{"compound": "triclinic NiIn3V4O16", "space_group": "P-1", "method": "r2SCAN+U", "atomic volume [Å³ per atom]": 13}